Task: estimate the LDA result for rhombohedral InGa2AlAs4 (space group R3m).
Answer: V/N 23.6 Å³/atom